[r²SCAN+rVV10] Cs3Rh2I9 (P-3m1, no. 164): D_calc = 5.47 g/cm^3, E_hull (compound itself excluded from the hull) = 66 meV atom⁻¹, cohesive energy of the solid = 2.84 eV/atom
[r²SCAN] Cs3ScV2O8 (P-3m1): D_calc = 4.43 g/cm^3, E_hull (compound itself excluded from the hull) = -5 meV atom⁻¹, cohesive energy of the solid = 5.48 eV/atom
[r²SCAN] HfMo2Ga4 (I4/mmm, no. 139): D_calc = 9.66 g/cm^3, E_hull (compound itself excluded from the hull) = 62 meV atom⁻¹, cohesive energy of the solid = 4.41 eV/atom, density of states at the Fermi level = 0.38 per eV per atom
[GGA-PBE] Nb5As4 (I4/m, no. 87): D_calc = 7.44 g/cm^3, E_hull (compound itself excluded from the hull) = 14 meV atom⁻¹, cohesive energy of the solid = 5.83 eV/atom, density of states at the Fermi level = 0.38 per eV per atom
[r²SCAN] CsScO2 (R-3m): D_calc = 5.40 g/cm^3, E_hull (compound itself excluded from the hull) = 124 meV atom⁻¹, cohesive energy of the solid = 5.38 eV/atom
[r²SCAN+D4] ThTeF2 (P4/nmm, no. 129): D_calc = 7.25 g/cm^3, E_hull (compound itself excluded from the hull) = -21 meV atom⁻¹
[r²SCAN] Ni2Ir2Pt (I4/mmm): D_calc = 17.71 g/cm^3, E_hull (compound itself excluded from the hull) = 38 meV atom⁻¹, cohesive energy of the solid = 5.87 eV/atom, density of states at the Fermi level = 1.09 per eV per atom
[r²SCAN] MgInAlO4 (C2/m, no. 12): D_calc = 4.92 g/cm^3, E_hull (compound itself excluded from the hull) = 27 meV atom⁻¹, cohesive energy of the solid = 5.41 eV/atom
[r²SCAN] Zr6Nb2C7 (Fm-3m, no. 225): D_calc = 6.80 g/cm^3, E_hull (compound itself excluded from the hull) = 70 meV atom⁻¹, cohesive energy of the solid = 7.54 eV/atom, density of states at the Fermi level = 0.37 per eV per atom
[r²SCAN+rVV10] PbSiO4 (I41/amd, no. 141): D_calc = 7.20 g/cm^3, cohesive energy of the solid = 5.15 eV/atom
[r²SCAN] TlLaI (R-3m): D_calc = 6.73 g/cm^3, E_hull (compound itself excluded from the hull) = -29 meV atom⁻¹, cohesive energy of the solid = 3.55 eV/atom
[r²SCAN+rVV10] ThPd2GeSi (I4mm, no. 107): D_calc = 9.96 g/cm^3, cohesive energy of the solid = 5.76 eV/atom, density of states at the Fermi level = 0.426 per eV per atom
[r²SCAN] MgAu9 (P2/m, no. 10): D_calc = 17.02 g/cm^3, E_hull (compound itself excluded from the hull) = 43 meV atom⁻¹
[r²SCAN+rVV10] NH4CdCl3-type rubidium lead iodide: D_calc = 5.28 g/cm^3, E_hull (compound itself excluded from the hull) = -15 meV atom⁻¹, cohesive energy of the solid = 2.81 eV/atom
[r²SCAN] TlCu4Se3 (P4/mmm, no. 123): D_calc = 7.44 g/cm^3, E_hull (compound itself excluded from the hull) = 18 meV atom⁻¹, cohesive energy of the solid = 3.40 eV/atom, density of states at the Fermi level = 0.35 per eV per atom
[r²SCAN] CaPd6Bi (Pmma, no. 51): D_calc = 10.76 g/cm^3, E_hull (compound itself excluded from the hull) = 27 meV atom⁻¹, cohesive energy of the solid = 4.01 eV/atom, density of states at the Fermi level = 0.38 per eV per atom
[r²SCAN] BaPdH (Cmcm, no. 63): D_calc = 6.65 g/cm^3, E_hull (compound itself excluded from the hull) = 123 meV atom⁻¹, cohesive energy of the solid = 3.34 eV/atom, density of states at the Fermi level = 0.29 per eV per atom
[r²SCAN] calcite-type gallium borate: D_calc = 4.98 g/cm^3, E_hull (compound itself excluded from the hull) = -28 meV atom⁻¹, cohesive energy of the solid = 5.85 eV/atom
[r²SCAN] rhombohedral K2LiAlF6 (R-3m, no. 166): D_calc = 3.04 g/cm^3, E_hull (compound itself excluded from the hull) = -29 meV atom⁻¹, cohesive energy of the solid = 4.70 eV/atom; vs experimental value: K2LiAlF6 (high-temperature form, P3m1): density 2.996 g/cm³ (single crystal, directly measured density)
[r²SCAN+rVV10] 3R-molybdenum diselenide: D_calc = 6.79 g/cm^3, E_hull (compound itself excluded from the hull) = -239 meV atom⁻¹, cohesive energy of the solid = 4.53 eV/atom; vs experimental value: MoSe2 (2H, P63/mmc): density 6.9 g/cm³; MoSe2 (P63/mmc): cohesive energy 4.55 eV per atom (heats of formation)
[r²SCAN+rVV10] Cs2CuI3 (Cmcm, no. 63): D_calc = 4.78 g/cm^3, E_hull (compound itself excluded from the hull) = 28 meV atom⁻¹, cohesive energy of the solid = 2.92 eV/atom
[r²SCAN] Mg2Al2O5 (P-3m1): D_calc = 3.32 g/cm^3, E_hull (compound itself excluded from the hull) = 132 meV atom⁻¹, cohesive energy of the solid = 5.82 eV/atom
[r²SCAN] SmNiSb (P63/mmc, no. 194): D_calc = 8.31 g/cm^3, E_hull (compound itself excluded from the hull) = 55 meV atom⁻¹, density of states at the Fermi level = 0.43 per eV per atom
[r²SCAN] NiRuP (P-62m, no. 189): D_calc = 8.57 g/cm^3, E_hull (compound itself excluded from the hull) = 165 meV atom⁻¹, cohesive energy of the solid = 5.21 eV/atom, density of states at the Fermi level = 0.72 per eV per atom
[r²SCAN] strontium hexafluorotitanate (SrTiF6) (R-3, no. 148): D_calc = 4.09 g/cm^3, cohesive energy of the solid = 5.40 eV/atom
[r²SCAN] Na2Cu4S3 (C2/m): D_calc = 4.48 g/cm^3, E_hull (compound itself excluded from the hull) = 19 meV atom⁻¹, cohesive energy of the solid = 3.58 eV/atom; vs experimental value: density 4.45 g/cm³ (Ag4K2S3 type, single crystal, directly measured density)
[r²SCAN] Rh2BeGe (Fm-3m): D_calc = 9.77 g/cm^3, cohesive energy of the solid = 5.23 eV/atom, density of states at the Fermi level = 0.279 per eV per atom
[r²SCAN] Ba4Zn2SiSb3 (Cm): D_calc = 5.09 g/cm^3, E_hull (compound itself excluded from the hull) = 92 meV atom⁻¹, cohesive energy of the solid = 3.20 eV/atom, density of states at the Fermi level = 0.51 per eV per atom
[r²SCAN] Cd4OF6 (P-43m, no. 215): D_calc = 5.92 g/cm^3, cohesive energy of the solid = 3.25 eV/atom
[r²SCAN+rVV10] Pb3Br2F4 (I4/mmm, no. 139): D_calc = 7.78 g/cm^3, E_hull (compound itself excluded from the hull) = 9 meV atom⁻¹, cohesive energy of the solid = 3.84 eV/atom
[r²SCAN+U] β-MnO2 (P42/mnm): D_calc = 5.21 g/cm^3, E_hull (compound itself excluded from the hull) = -71 meV atom⁻¹; vs experimental value: density 5.233 g/cm³ (pyrolusite)
[r²SCAN] La6Mg22Al (Fm-3m, no. 225): D_calc = 3.03 g/cm^3, E_hull (compound itself excluded from the hull) = 49 meV atom⁻¹, cohesive energy of the solid = 2.34 eV/atom, density of states at the Fermi level = 0.84 per eV per atom